1. CaLaAsSe (R3m): optB88-vdW CBM effective mass 0.32 m0
2. H4MnSOCl2 (C2): rev-vdW-DF2 net magnetization 0.56 μB/atom
3. YRhAl4Ge2 (R-3m), neutral vacant germanium site (Va(Ge)), simulation box of 32 atoms: DFT (r2SCAN) mean radial shift ⟨Δr⟩ of the defect's first neighbours (negative if inward) 0.000 Å, largest displacement of a host atom 0.088 Å
4. YZn6Ga2 (P4/mmm), titanium at the yttrium position (Ti(Y)), 1-in-4 replacement: DFT (r2SCAN) D(E) averaged from about 0.4 eV below to about 0.4 eV above EF 0.272 states/eV per atom
5. Cs2PdS2 (100) surface (Cmc2_1), 7.4 Å thick: DFT-PBEsol VBM depth below vacuum 2.76 eV
6. Cu2AsSe2S (Cmc2_1): r2SCAN+rVV10 D(E) averaged from about 0.4 eV below to about 0.4 eV above EF 0.514 states/eV per atom
7. TiVCl6 (C2/m), Zr substituting for V, 1 in 4: r2SCAN+D3(BJ) substitutional energy -2.08 eV
8. RbKC2 (Pnma): DFT (r2SCAN) average volume per atom 25.3 Å^3/atom
9. AgCu6 (Immm): EAM (force field) average volume per atom 12.7 Å^3/atom
10. Sr2Ag (C2/m): DFT-PBEsol (remark: without LO-TO splitting) highest optical phonon frequency at Γ 114 cm⁻¹
11. Mg4Pt2GaGe (11-20) surface (P-6m2), 10.9 Å thick: SevenNet-0 (machine-learned potential) surface energy γ 0.78 J/m^2
12. Hf4Nb2Al3C3 (C2/c), neutral C-on-Al antisite (site 1 of 2), 24-atom cell, from the pure elements: AM05 (remark: doubtful: it includes the strain energy of another functional's geometry) E_form 3.56 eV
13. Li4Sr4Bi3Sb (I4mm): HSE12 CBM effective mass 0.22 m0
14. LaPd4Ge2 (001) surface (P4_2/mnm), 5.9 Å thick: WC D(E) averaged from about 0.2 eV below to about 0.2 eV above EF 0.816 states/eV per atom
15. MgCoO3 (0001) surface (R-3), 18.0 Å thick: DFT (r2SCAN) E_vac − EF 7.17 eV
16. chalcopyrite ZnSnAs2: MACE-MPA-0 (machine-learned potential) E_f -0.20 eV/atom; vs measured: formation enthalpy -58.6 kJ/mol
17. Pt2AgSe3 (P-3m1): SOGGA bulk modulus B 73 GPa
18. Ba2ZnIn (Fm-3m), (110) surface, 11.6 Å film: AM05 (remark: doubtful: it includes the strain energy of another functional's geometry) surface energy γ 0.61 J/m^2
19. CoTeMoO6, neutral vacant cobalt site (Va(Co)) in a sheet, simulation box of 36 atoms: HISS (remark: not the ground state) theoretical energy separation between the highest filled and lowest empty states 2.196 eV, M_tot per cell 11 Bohr magnetons, largest local spin magnetic moment μ_spin 3.226 Bohr magnetons
20. Be4B (P4/nmm): BEEF-vdW D(E) averaged from about 0.2 eV below to about 0.2 eV above EF 0.090 states/eV per atom
21. Mg3Ga, (111) film, about 12 Å thick, with In for the outermost Ga: DFT (r2SCAN) (remark: doubtful) D(E) averaged from about 0.2 eV below to about 0.2 eV above EF 0.332 states/eV per atom
22. Ti5O9 (P-1), arsenic at the oxygen position (As(O)) (site 8 of 9), 1-in-18 replacement: hybrid DFT (HSE06) (remark: doubtful: the cell isn't fully relaxed) D(E) averaged from about 0.4 eV below to about 0.4 eV above EF 0.004 states/eV per atom, M_tot per cell 3 Bohr magnetons, largest local spin magnetic moment μ_spin 0.713 Bohr magnetons
23. Cs2Rb2ZnBi2 (R-3m): DFT-PBEsol (remark: doubtful) hole effective mass (harmonic mean over directions) 1.104 m0
24. cubic La2O3 (Ia-3), neutral La vacancy (site 1 of 2), 40-atom cell, La-rich: WC (remark: doubtful: it includes the strain energy of another functional's geometry) E_form 13.38 eV